| crystal | symmetry | functional | formation energy [eV per atom] | experimental value |
|---|---|---|---|---|
| CrC6O6 | Pnma | HSEsol | -0.69 | - |
| AlSc$_{2}$ | P6$_{3}$/mmc, hexagonal | HSE06 hybrid DFT | -0.38 | - |
| LaTe3 | Cmcm | SCAN | -1.21 | - |
| Na$_{2}$Te | Fm$\bar{3}$m, cubic | r2SCAN+D3 | -1.13 | formation enthalpy = -334.7 kJ/mol (cubic, 298 K) |